Computed values

ωB97X-D3(BJ) gives gaseous Ta(NtBu)(OH)2⁺ (singlet, cation of: (tert-butylimido)dihydroxotantalum) a Hirshfeld charge on the Ta atom of 1.14 e, a Hirshfeld charge on the tert-butylimido ligand of -0.03 e and a Hirshfeld charge on each hydroxo ligand of -0.06 e.

ωB97X-D3(BJ) predicts that gaseous TaHF3 (name: trifluorohydridotantalum) has a Hirshfeld charge on the Ta atom of 0.80 e, a Hirshfeld charge on the H atom of -0.12 e, a least positive Hirshfeld charge on one F atom of -0.23 e, a most positive Hirshfeld charge on one F atom of -0.22 e, a Hirshfeld spin population on the Ta atom of 0.88 and a Hirshfeld spin population on the H atom of 0.02.